Computed values

Q: What does r2SCAN+SOC give for a neutral Au vacancy in Ba2Pd4AuSn3 in P-4m2 (40-atom cell)?
A: The electronic DOS in a window of about ±0.4 eV centered on the Fermi energy is 0.526 states/eV per atom.

Q: What does r2SCAN+SOC give for Tl2WCl4Br2 in C2/m?
A: The electronic DOS in a window of about ±0.4 eV centered on the Fermi energy is 0.681 states/eV per atom.

Task: estimate the DFT-PBEsol result for the (100) surface of bismuth(III) fluoride in Cmcm (slab thickness = 9.5 Å).
Answer: surface energy per unit area 0.50 J m-2

Task: estimate the PET-OMat-S (machine-learned potential) result for the Pd-In-Al compound Pd2InAl in P4/mmm (remark: without LO-TO splitting).
Answer: ω_max(Γ) 266 cm⁻¹

Task: estimate the DFT-r2SCAN result for an Au-on-Pd substitution (Au(Pd)) (site 2 of 3) in La2Pd4AgSi3 (lanthanum palladium silver silicide) in P-4m2 (substitution level 1/16).
Answer: substitution energy E_sub 0.56 eV

Task: estimate the DFT-r2SCAN result for a Ge-on-Al substitution (Ge(Al)) in Hf-Ti-Pd-Al compound HfTiPd4Al2 in P-6m2 (substitution level 1/8).
Answer: electronic DOS in a window of about ±0.4 eV centered on the Fermi energy 0.531 states/eV per atom

Task: estimate the r2SCAN+SOC result for the (001) surface of LaRhGe (lanthanum rhodium germanide) in C2/m (slab thickness = 15.6 Å).
Answer: vacuum work function 2.56 eV

Q: What does DFT (LDA) give for a neutral Mn monovacancy (V(Mn)) in Cu2MnS4Si in Pmn21 (supercell size: 32 atoms)?
A: The theoretical largest spacing between adjacent energy levels near the Fermi level is 0.655 eV and the theoretical HOMO-LUMO gap is 0.000 eV.

Q: What does DFT-r2SCAN give for an In-on-Si substitution (In(Si)) in Ge11Si in C2 (substitution level 1/4)?
A: The a is 5.677 Å, the lattice parameter b is 17.02 Å, the unit-cell edge length c is 5.673 Å, the average distance from the dopant site to its 4 nearest neighbors is 2.574 Å and the relative variation of the volume per atom is 1.269 %.

Q: What does DFT-r2SCAN give for the (010) surface of Ta2Ni5 in Ibam (10.9 Å film)?
A: The surface energy per unit area is 2.57 J m-2.

Task: estimate the DFT-HSE06 result for the (010) surface of CsH2N in P21/m (slab thickness = 10.4 Å).
Answer: valence band maximum below the vacuum level 3.64 eV

Q: What does DFT-PBEsol give for a neutral Al self-interstitial (Al(i)) in Sc-Ag-Al compound Sc2AgAl2 in P4/mbm (supercell size: 30 atoms)?
A: The electronic DOS in a window of about ±0.4 eV centered on the Fermi energy is 0.636 states/eV per atom.

Q: What does DFT (LDA) give for a neutral I self-interstitial (I(i)) in Y6RuI10 (yttrium ruthenium iodide) in P-1 (34-site supercell, all Δμ = 0 relative to the elemental phases) (remark: doubtful: it includes the strain energy of another functional's geometry)?
A: The formation energy E_f is -1.44 eV.

Q: What does r2SCAN+SOC give for AsHf4P2Sb in P-6m2 (remark: doubtful: it includes the strain energy of another functional's geometry)?
A: The enthalpy of formation is -1.23 eV per atom.

Task: estimate the DFT-r2SCAN result for the (001) surface of ScFe4P2 (scandium iron phosphide) in P42/mnm (slab thickness = 7.0 Å) (remark: doubtful).
Answer: surface energy per unit area 1.84 J m-2

Q: What does DFT-HSE06 give for the neutral B interstitial (B(i)) in Ti-Nb-Zn compound TiNbZn4 in F-43m (supercell size: 24 atoms)?
A: The electronic DOS in a window of about ±0.4 eV centered on the Fermi energy is 0.534 states/eV per atom.

Task: estimate the DFT-HSE06 result for a neutral O vacancy (next to 5 Mg and 1 Zn) in MgZnO2 in P2/m (32-atom cell, from the pure elements) (remark: doubtful: it includes the strain energy of another functional's geometry).
Answer: formation energy E_f 6.17 eV

Q: What does DFT-r2SCAN give for TlMnVCl6 (thallium manganese vanadium chloride) in P312?
A: The largest local spin magnetic moment μ_spin is 4.515 Bohr magnetons.

Q: What does DFT-PBEsol give for a (0001) film of Co-Ni-Cu compound CoNi3Cu2 (approximately 12 Å thick, with Pd on the outermost Ni sites)?
A: The vacuum work function is 5.36 eV.

Task: estimate the PET-OMat-S (machine-learned potential) result for C2Cr3Mo3N10W6 in Cm.
Answer: atomic volume 9.7 A^3/atom

Task: estimate the DFT-PBEsol result for Hf3RhS6 (hafnium rhodium sulfide) in R-3.
Answer: atomic volume 18.5 A^3/atom

Q: What does DFT-r2SCAN give for an Ir-on-Sn substitution (Ir(Sn)) in dicalcium stannate in Pbam (substitution level 1/4)?
A: The a is 5.733 Å, the lattice parameter b is 9.652 Å, the unit-cell edge length c is 3.257 Å, the average distance from the dopant site to its 6 nearest neighbors is 2.057 Å and the relative variation of the volume per atom is -1.110 %.

Task: estimate the PET-OMat-S (machine-learned potential) result for the (11-20) surface of epsilon-trinickel nitride (slab thickness = 4.5 Å).
Answer: surface energy per unit area 1.81 J m-2

Q: What does MGGAC give for AsAu3Ba6Sb2 in Immm (remark: doubtful)?
A: The conduction-band effective mass is 0.21 m_0.

Q: What does MS1 give for Ti5Al2N3 in R-3m?
A: The electronic DOS in a window of about ±0.4 eV centered on the Fermi energy is 0.427 states/eV per atom.

Q: What does DFT-HSE06 give for the Sc-Pd-Zn-In compound Sc2Pd4ZnIn in R-3m?
A: The theoretical band-gap energy is 0.00 eV.

Task: estimate the HISS result for Gd substituting for Pb in rock-salt PbSe in Fm-3m (1 in 16).
Answer: theoretical largest spacing between adjacent energy levels near the Fermi level 0.884 eV and theoretical HOMO-LUMO gap 0.000 eV
When undoped PbSe (cubic, Fm-3m) is measured, the band gap is 0.28 eV (298 K).

Q: What does DFT-r2SCAN give for a neutral Sn-on-Nb antisite in LiNbFeSn in F-43m (32-atom cell) (remark: doubtful)?
A: The average outward displacement of the defect's nearest neighbors is 0.005 Å and the maximum host-atom displacement is 0.063 Å.

Task: estimate the WC result for AlGaGe2O7 in Cc (remark: doubtful: it includes the strain energy of another functional's geometry).
Answer: Al2Ge2O7–Ga2Ge2O7 mixing energy (C2/c endmembers as reference) 1.495 meV atom⁻¹

Q: What does DFT-r2SCAN give for the (110) surface of Ir-Zn compound Ir4Zn5 in I4/mmm (slab thickness = 5.6 Å)?
A: The vacuum work function is 5.24 eV.

Q: What does mBEEF give for a neutral Cd-on-P antisite (Cd(P)) in CsRbCd2P2 (cesium rubidium cadmium phosphide) in P-3m1 (24-site supercell, all Δμ = 0 relative to the elemental phases) (remark: doubtful: it includes the strain energy of another functional's geometry)?
A: The formation energy E_f is 2.13 eV.

Task: estimate the HSE12s result for the (110) surface of W-Ni-Zn compound WNi3Zn2 in P4/mmm (slab thickness = 5.6 Å).
Answer: electronic DOS in a window of about ±0.2 eV centered on the Fermi energy 0.484 states/eV per atom